Task: estimate the r²SCAN result for Sb on Zn's site in ZnInGaO4 (space group R3m) (ordered model, charge +2, 1 unpaired electron).
Answer: distance from Sb to O (the 3 nearest O) 2.01 Å, stretching force constant between Sb and O (the 3 nearest O) 12.8 eV/Å², distance from Sb to O (the 4th nearest O) 2.02 Å, stretching force constant between Sb and O (the 4th nearest O) 9.6 eV/Å², distance from Sb to O (the 5th nearest O) 2.29 Å and stretching force constant between Sb and O (the 5th nearest O) -0.5 eV/Å²